Calculations on the reaction Si-N + H2 → Si-H + H-N of one molecule with one Si-N bond in hydrogenated a-SiCN containing 21 atom % H (Si46N32C26H28 supercell) (at one 1.74 Å bond picked as typical, with the attacked Si bonded to 2 N and 2 C, and the leaving N to 3 Si at angles of 90° and 129° to the bond, at the transition state) with r²SCAN+rVV10 (remark: the glass is a bond-switching model; other bonds change too; the highest of 2 saddles; the attacked bond doesn't fully break) yield a wavenumber of the imaginary mode with the remaining glass immobilised of 294 cm-1, a Si(attacked)–N(leaving) distance of 1.80 Å, a r(Si_attacked–H_mol) for the molecule's attacking atom of 2.26 Å, a distance of the transferred hydrogen from the incoming molecule's attacking hydrogen of 0.86 Å and a distance of the transferred hydrogen atom from the leaving nitrogen atom of 1.40 Å.
Calculations on the reaction Si-CH3 + CH3OH → Si-OCH3 + CH4 of one molecule with one Si-CH3 bond in hydrogenated amorphous SiC with 42 atomic percent hydrogen (simulated as Si40C44H60) (representative Si–C bond of 1.89 Å, attacked Si 4-coordinated by C, leaving C bonded to 3 H and 1 Si at 111°, 111° and 112° to the bond, transition state) with r²SCAN+rVV10 (remark: the glass is a bond-switching model) yield a wavenumber of the imaginary mode with the remaining glass immobilised of 913 cm-1, a Si(attacked)–C(leaving) distance of 2.48 Å, a distance between the attacked Si and the O of the molecule of 2.01 Å, an O–H distance (O from the molecule, H the transferred atom) of 1.13 Å and a distance of the transferred hydrogen atom from the leaving carbon atom of 1.43 Å.
Calculations on the reaction Ge-S + H2S → Ge-SH + H-S of one molecule with one Ge-S bond in vitreous GeS2 (transition state for one 2.15 Å Ge–S bond chosen for a low TS energy, attacked Ge bonded to 3 S, leaving S bonded to 2 Ge with a bond angle of 105°) with r²SCAN+rVV10 (remark: a learned potential made the glass; the attacked bond doesn't fully break) yield a wavenumber of the imaginary mode with the remaining glass immobilised of 902 cm-1, a Ge(attacked)–S(leaving) distance of 2.34 Å, a distance between the attacked Ge and the S of the molecule of 2.31 Å, a S–H distance (S from the molecule, H the transferred atom) of 1.76 Å and a distance of the transferred hydrogen atom from the leaving sulfur atom of 1.60 Å.
Calculations on the reaction Si-C + H2S → Si-SH + H-C of one molecule with one Si-C bond in CH2-bridged OSG (SiCOH) with CH2 at 25% of the bridging sites (modeled as Si32C16O48H32) (transition-state structure for one Si–C bond (initially 1.87 Å) chosen for its low-lying TS, where the attacked Si has 2 O and 2 C neighbors and the leaving C has 2 H and 2 Si, at 109°, 110° and 111° to the bond) with r²SCAN+rVV10 (remark: the glass is a bond-switching model) yield a wavenumber of the imaginary mode with the remaining glass immobilised of 312 cm-1, a Si(attacked)–C(leaving) distance of 2.28 Å, a distance between the attacked Si and the S of the molecule of 2.59 Å, a S–H distance (S from the molecule, H the transferred atom) of 1.98 Å and a distance of the transferred hydrogen atom from the leaving carbon atom of 1.20 Å.
With r²SCAN+rVV10, we obtain for the reaction Ge-Ge + NH3 → Ge-NH2 + H-Ge of one molecule with one Ge-Ge bond in vitreous GeSe (at the first-order saddle point, one 2.64 Å Ge–Ge bond taken as typical, attacked Ge bonded to 2 Se and 1 Ge, leaving Ge to 2 Se and 2 Ge angled at 109°, 111°, 131° from the bond) (remark: a learned potential made the glass; other bonds change too) a wavenumber of the imaginary mode with the remaining glass immobilised of 531 cm-1, a distance of the leaving Ge from the Ge under attack of 3.23 Å, a distance between the attacked Ge and the N of the molecule of 1.90 Å, a N–H distance (N from the molecule, H the transferred atom) of 1.61 Å and a distance of the transferred hydrogen atom from the leaving germanium atom of 1.62 Å.
Calculations on the reaction Si-O + H2S → Si-SH + H-O of one molecule with one Si-O bond in amorphous SiO2 with one OH group per six Si atoms (Si36O75H6 model) (transition state for one 1.63 Å Si–O bond chosen for a low TS energy, attacked Si bonded to 4 O, leaving O bonded to 2 Si with a bond angle of 136°) with r²SCAN+rVV10 (remark: the glass is a bond-switching model) yield a wavenumber of the imaginary mode with the remaining glass immobilised of 810 cm-1, a Si(attacked)–O(leaving) distance of 1.83 Å, a distance between the attacked Si and the S of the molecule of 2.35 Å, a S–H distance (S from the molecule, H the transferred atom) of 1.54 Å and a distance of the transferred hydrogen atom from the leaving oxygen atom of 1.31 Å.
Calculations on the reaction Si-O + NH3 → Si-NH2 + H-O of one molecule with one Si-O bond in vitreous HfSiO4 (at one Si–O bond, 1.59 Å long, picked to give a low transition state, the attacked Si bound to 4 O and the leaving O bound to 1 Si and 1 Hf at 117° to the bond, taken at the TS) with r²SCAN+rVV10 (remark: a learned potential made the glass; other bonds change too; the attacked bond doesn't fully break) yield a wavenumber of the imaginary mode with the remaining glass immobilised of 92 cm-1, a Si(attacked)–O(leaving) distance of 1.69 Å, a distance between the attacked Si and the N of the molecule of 2.45 Å, a N–H distance (N from the molecule, H the transferred atom) of 2.13 Å and a distance of the transferred hydrogen atom from the leaving oxygen atom of 0.97 Å.
Calculations on the reaction Si-O + NH3 → Si-NH2 + H-O of one molecule with one Si-O bond in vitreous TiSi2O6 (transition state for attack on a representative 1.61 Å Si–O bond, attacked Si coordinated by 4 O, leaving O by 2 Si at 134° to that bond) with r²SCAN+rVV10 (remark: a learned potential made the glass; other bonds change too; the attacked bond doesn't fully break) yield a wavenumber of the imaginary mode with the remaining glass immobilised of 196 cm-1, a Si(attacked)–O(leaving) distance of 1.80 Å, a distance between the attacked Si and the N of the molecule of 2.38 Å, a N–H distance (N from the molecule, H the transferred atom) of 1.81 Å and a distance of the transferred hydrogen atom from the leaving oxygen atom of 1.00 Å.
With r²SCAN+rVV10, we obtain for the reaction Si-O + CH3OH → Si-OCH3 + H-O of one molecule with one Si-O bond in porous low-k organosilicate glass (SiCOH) with two methyl groups per three Si atoms (simulated as Si27C18O45H54) (transition state for one 1.61 Å Si–O bond chosen for a low TS energy, attacked Si bonded to 4 O, leaving O bonded to 2 Si with a bond angle of 148°) (remark: the glass is a bond-switching model) a wavenumber of the imaginary mode with the remaining glass immobilised of 722 cm-1, a Si(attacked)–O(leaving) distance of 1.98 Å, a distance between the attacked Si and the O of the molecule of 1.78 Å, an O–H distance (O from the molecule, H the transferred atom) of 1.14 Å and a distance of the transferred hydrogen atom from the leaving oxygen atom of 1.29 Å.